Simulation summary

ωB97M-V//r²SCAN+rVV10 predicts that the reaction Si-H* + GaMe3 → Si-GaMe2* + CH4 (ligand exchange on a hydrogen-ended surface) on dimerized Si(100)-(2×1), θ(H) = 1 ML, one H on every dimer atom (A = 1.18 nm² per surface cell) (remark: not checked against measurements) has a surface reaction barrier from the adsorbed reactant, E_act of 1.37 eV, an ETS relative to separated reactants of 0.89 eV, a reverse barrier from the adsorbed products of 1.96 eV and an overall reaction barrier, maximum energy rise from any state to a subsequent state, including product desorption of 1.37 eV.
rev-vdW-DF2//r²SCAN+rVV10 gives the reaction W(CO)6 → W(CO)5* + CO on amorphous SiO2 with 4.1 OH per nm² (1.45 nm² cell) (remark: r2SCAN+rVV10 missed its lab check on barriers; one patch of a glass that a learned potential made; the slab has a lower form) an ETS − EIS, with the adsorbed state as initial state (IS) of 1.36 eV and an ETS relative to the separated reactants of 0.71 eV.